When nitrogen outdiffusion at the ruthenium (0001) surface (weakest-bound of 6 N adatoms per supercell (10.5 atoms/nm²), from its preferred site 2.15 to 4.3 Å below the surface to its preferred subsurface site in the top 2.15 Å, others still adsorbed) is calculated with rev-vdW-DF2 (remark: not checked against measurements), the overall barrier (without zero-point energy) is 1.15 eV, the zero-point correction to the barrier is 0 eV and the rate prefactor (300 °C) is 5.9e+12 s⁻¹.
When the reaction O-SiHMe2* + H → O-SiMe2* + H2 (hydrogen abstraction by a radical; following O-H* + SiH2Me2 → O-SiHMe2* + H2; the grafted Si is bonded to one O of the surface) on (101) face of α-cristobalite (SiO2) bearing 4.9 single silanols (≡Si–OH) per square nanometre (simulation cell of area 1.63 nm²) is calculated with rev-vdW-DF2//r2SCAN+rVV10 (remark: not checked against measurements; no saddle was found), the overall barrier (largest rise from any state to a later one, desorption included) is 0.04 eV.
When the etch step *ReCl + *Cl → ReCl2(g) (the Re is an adatom, and takes Cl from the terrace) on Re(0001) with 1.0 Cl per nm² on its terrace (1.05 nm² cell) is calculated with RPBE//r2SCAN+rVV10 (remark: not checked against measurements; a higher saddle may lie on the way; the open-shell product is less sure), the overall barrier (largest rise from any state to a later one, desorption included) is 4.79 eV.
We ran r2SCAN+rVV10 on the ligand transfer F* + SiCl4 → Cl* + SiFCl3, which hands Cl to a top Ga atom (originally bonded to 3 F and 2 O) on fluorine-passivated β-Ga2O3(010) with 11.6 fluorine atoms per nm² (cell area 1.37 nm²) (remark: this method missed its lab check on barriers; includes a rearrangement after desorption; the surface is metastable, as it has a lower form) and found that its overall barrier (largest rise from any state to a later one, desorption included) is 0.41 eV.
We ran HSE06-D3(BJ)//r2SCAN+rVV10 on the etch step *Hf + *OH + HCl(g) + H2O(g) → *Hf-Cl + H2O(g) + H2O(g) (HCl turning OH into H2O, with H2O as the proton's relay) on hydroxylated m-HfO2(-111) with 2.3 terminal OH and 2.3 μ-OH per nm² (cell area 1.31 nm²) (remark: not checked against measurements; a better way to the gas may need less; no saddle was found; the barrier from the intact adsorbed state is unknown) and found that its overall barrier (largest rise from any state to a later one, desorption included) is 2.48 eV.
We ran rev-vdW-DF2 on diffusion of subsurface H toward the Sc-terminated ScSi(010) surface (axes c < a < b, 1.7 H atoms/nm², from its most stable site up to 2.15 Å deep to that on the surface) (remark: not checked against measurements) and found that its overall barrier (without zero-point energy) is 0.61 eV, its zero-point correction to the barrier is -0.02 eV and its rate prefactor (300 °C) is 9.2e+12 s⁻¹.
We ran HSE06-D3(BJ)//r2SCAN+rVV10 with a ωB97M-V cluster correction on the reaction Cl(g) + H* → HCl(g) (abstraction by a radical) at a surface Si atom on H-covered Si(001)-2×1 (2.36 nm² cell) (remark: r2SCAN+rVV10 missed its lab check on barriers; no saddle was found; the barrier from the intact adsorbed state is unknown; the path is probably at a poor site) and found that its overall barrier (largest rise from any state to a later one, desorption included) is 0.17 eV.
When fluorine in-diffusion at the stepped Mo(321) surface (F coverage 1.8 × 10¹⁴ cm⁻², on-surface → subsurface (to 2.15 Å depth), lowest-energy site for each) is calculated with BEEF-vdW on rescaled rev-vdW-DF2 geometries (remark: not checked against measurements), the overall barrier (without zero-point energy) is 5.84 eV.